DFT results

When the rubidium barium osmium oxide RbBa2Os3O12 (R-3m) is calculated with hybrid DFT (HSE06), the maximum magnitude of the atomic-sphere moment μ(Os) is 0.13 μB.
We ran r²SCAN+rVV10 on the barium rhodium bismuth antimonide BaRhBiSb (Cmcm) and found that its shear modulus of elasticity is 28.9 GPa, its modulus of elasticity is 75.6 GPa, its Poisson's ratio is 0.31, its density is 8.41 g/cc, its modulus of hydrostatic compression is 65.3 GPa and its universal anisotropic index is 0.15.
We ran DFT (r2SCAN) on intermetallic Ir2TiSn (I4/mmm) and found that its imaginary dielectric function ε_2 (interband only) at 3 eV is 32 and its imaginary dielectric function ε_2 (interband only) at 5 eV is 11.
We ran DFT (r2SCAN) on Sc4AsSe2S (P2/m) and found that its imaginary dielectric function ε_2 (interband only) at 0.5 eV is 24, its imaginary dielectric function ε_2 (interband only) at 0.75 eV is 9.9, its imaginary dielectric function ε_2 (interband only) at 1 eV is 16, its imaginary dielectric function ε_2 (interband only) at 1.25 eV is 10, its imaginary dielectric function ε_2 (interband only) at 1.5 eV is 5.9 and its imaginary dielectric function ε_2 (interband only) at 2 eV is 3.5.
Experiment gives PbSe (Fm-3m) a band gap of 0.27 eV (halite). We ran GW (G₀W₀@r²SCAN) on rock-salt PbSe (Fm-3m) and found that its theoretical bandgap is 0.87 eV.
Experiment gives La2S3 (γ, Th3P4-defect structure, I-43d) a Debye temperature of 285 K. When La2S3 (Ia-3) is calculated with r²SCAN+rVV10, the B/G ratio is 3.18, the longitudinal wave velocity is 4.56 km/s, the transverse elastic wave velocity v_t is 2.15 km/s, the v_m is 2.42 km/s, the characteristic Debye temperature Θ is 231 K and the amorphous limit of the lattice thermal conductivity is 0.51 W/(m·K).
When Li4FeO(PO4)2 (C2/m) is calculated with r²SCAN+U, the saturation magnetization is 0.28 T and the spin polarization at the Fermi level is 100 %.
When intermetallic La4Ni2Al5 (P2/m) is calculated with DFT (r2SCAN), the La 5d partial density of states at the Fermi level per eV per La atom is 0.82, the La 4f partial density of states at the Fermi level per eV per La atom is 0.10, the Ni 3d partial density of states at the Fermi level per eV per Ni atom is 0.33 and the Al 3p partial density of states at the Fermi level per eV per Al atom is 0.52.
When the rubidium scandium chloride RbScCl4 (Pbcn) is calculated with r²SCAN+rVV10, the theoretical bandgap is 4.46 eV.
We ran r²SCAN+rVV10 on CsAgMgTe2 (I-4m2) and found that its bulk elastic modulus is 25 GPa.
We ran DFT (r2SCAN) on beta-tridymite SiO2 and found that its electron occupation of the 3p subshell per silicon atom is 0.9, its Si 3p-band center vs. VBM (occupied states) is -4.82 eV, its electron occupation of the 2p subshell per oxygen atom is 5.2 and its O 2p-band center vs. VBM (occupied states) is -2.89 eV.
When Na2AgPSe4 (I-4) is calculated with r²SCAN+rVV10, the electron occupation of the 4d subshell per silver atom is 9.8, the Ag 4d-band center vs. VBM (occupied states) is -3.80 eV, the electron occupation of the 3p subshell per phosphorus atom is 3.0, the electron occupation of the 4p subshell per selenium atom is 4.7 and the Se 4p-band center vs. VBM (occupied states) is -2.84 eV.
We ran DFT (r2SCAN) on K2Cr2GeS6 (C2/m) and found that its n-type DOS effective mass is 3.4 mₑ, its effective density of states in the conduction band at 300 K is 1.5e+20 per cm³, its spacing of the two lowest conduction bands in the spin channel of the CBM is 0.03 eV, its m_h* is 2.2 mₑ, its hole DOS effective mass is 5.2 mₑ and its hole effective density of states (Nv) at 300 K is 3e+20 per cm³.
When the gold indium germanide Au2InGe (R-3m) is calculated with DFT (r2SCAN), the volume per atom is 20.9 Å³ per atom.
We ran DFT (r2SCAN) on intermetallic Ba2AgZn (Amm2) and found that its unscreened Drude plasma frequency ħω_p is 3.17 eV, its minimum Drude plasma frequency over polarization directions is 2.47 eV, its lowest plasmon excitation energy is 7.48 eV, its plasmonic quality factor −ε_1/ε_2 at 633 nm is 1.0, its solar absorptivity of the opaque material is 37 % and its visible light transmittance of a 10 nm film is 51 %.
When 193Ir Mössbauer spectroscopy of intermetallic Mg2Ir2In (P4/mbm) is calculated with DFT (r2SCAN), the Ir isomer shift δ (vs. Ir metal) is 0.25 mm/s.